{"compound": "near-interfacial H_i defect in an a-ZrO2/a-Al2O3 stack", "system": "1.6 Å inside a-ZrO2 from interface 2, coordinated by 1 O (q = +1) or 2 Zr (q = -1)", "method": "r2SCAN", "remark": "one site in one model; shallow levels aren't counted; its depth differs with its charge", "stable charge state at the VBM of amorphous ZrO2 [e]": 1, "charge state of lowest formation energy at the conduction band minimum of amorphous ZrO2 [e]": -1}